- Na2HgSiSSe3 (space group Cm): HSE06 hybrid DFT calculated energy gap 1.59 eV
- YTl2BiS4 (space group P2/m): DFT-LDA calculated energy gap 0.62 eV